Computed values

- bare TiN(100), reaction RuO4 → RuO3* + O* at a full inhibitor layer of 2,2,6,6-tetramethyl-3,5-heptanedione (enol) (bound by Hthd → C11H19O2* + ½ H2; 1.7 per nm²), less one molecule per cell,, 1.78 nm² cell, gas at 10 Pa: transition-state theory on optB88-vdW//r2SCAN+rVV10 (remark: not checked against measurements; from a constrained structure, not a true saddle; its electronic state is in doubt; other bonds change too; with estimated vibrations) log10 of the reverse rate constant in s⁻¹ (250 °C) -1.0, log10 of the reaction probability per collision (250 °C) 0.0
- W(110) (clean surface), reaction HfCp2Cl2 → Hf(C5H5)2Cl* + Cl* (HfCp2Cl2 = dichlorobis(cyclopentadienyl)hafnium) at a full inhibitor layer of butanethiol (bound by BuSH → C4H9S* + ½ H2; 6.1 per nm²), less one molecule per cell,, 1.48 nm² cell, gas at 10 Pa: transition-state theory on optB88-vdW//r2SCAN+rVV10 (remark: not checked against measurements; a product has no bond to the surface, and might desorb; from a constrained structure, not a true saddle; its electronic state is in doubt; the reference layer relaxed to a lower form; with estimated vibrations) log10 of the reverse rate constant in s⁻¹ (250 °C) 9.7